Calculated properties

## GdHf6NbO16 (P1)
HSE06 results
theoretical VBM–CBM gap: 4.85 eV

## AlF<sub>3</sub> (Pm-3m)
HSE06 results
theoretical VBM–CBM gap: 10.13 eV
measured: AlF3 (R-3c): band gap 11.0 eV (approximate value)

## VF5 (Pnma)
HSE06 results
theoretical VBM–CBM gap: 4.78 eV

## CaSb<sub>2</sub>Br<sub>2</sub> (R-3m)
HSE06 results
theoretical VBM–CBM gap: 1.96 eV

## Na<sub>8</sub>GaAl<sub>4</sub>HSi<sub>6</sub>BO<sub>26</sub>F (P1)
r²SCAN results
theoretical VBM–CBM gap: 3.73 eV

## CuMg<sub>2</sub>ScO<sub>4</sub> (P-3m1)
HSE06 results
theoretical VBM–CBM gap: 3.70 eV

## Rb<sub>2</sub>CuSb (Cmcm)
HSE06 with spin-orbit coupling results
theoretical VBM–CBM gap: 1.73 eV

## Sr3AlZrTaO9 (P3m1)
r²SCAN results
theoretical VBM–CBM gap: 3.86 eV

## HgCdTe<sub>2</sub> (R3m), start: HSE06
GW (G0W0@HSE06) results
theoretical VBM–CBM gap: 0.78 eV

## Al<sub>4</sub>SnTe<sub>4</sub> (I-4)
G0W0 with spin-orbit coupling results
theoretical VBM–CBM gap: 2.24 eV

## Ca3TaF11 (P-1)
r2SCAN+rVV10 results
theoretical VBM–CBM gap: 5.49 eV

## Hf<sub>7</sub>RuO<sub>16</sub> (P1)
HSE06 results
theoretical VBM–CBM gap: 2.31 eV